crystal; space group; system; functional; result
o-hafnia; Pca2₁, no. 29; barium substituting for hafnium; DD-RSH-CAM; "transition level above valence band (0/-1) 1.76 eV; transition level below conduction band (0/-1) 5.34 eV; transition level above valence band (-1/-2) 2.22 eV; transition level below conduction band (-1/-2) 4.88 eV"
4H-silicon carbide; P6₃mc, no. 186; defect pair of a silicon vacancy and oxygen substituting for carbon, on the hexagonal site of C and the quasi-cubic site of Si, net spin 2 μB at charge 0 and 1 μB at charge -1; DD-r2SCAN; "transition level above valence band (0/-1) 2.13 eV; transition level below conduction band (0/-1) 1.37 eV"